First-principles data

According to B3LYP-D4/C-PCM with no outer waters, [Sn(C₂H₆O₇P₂)(H₂O)₃](aq) (roughly square pyramidal, singlet, ligand bound by 2 phosphoryl O, protonated at alcohol O and phosphoryl O ×2; ligand, in any protonation state: 1-hydroxyethane-1,1-diphosphonate) has a shortest bond length from Sn to the ligand's phosphoryl O of 2.191 Å, a longest bond length from Sn to the ligand's phosphoryl O of 2.221 Å, a distance from Sn to the nearest coordinated water oxygen of 2.445 Å and a longest Sn–O(aqua) distance of 2.778 Å.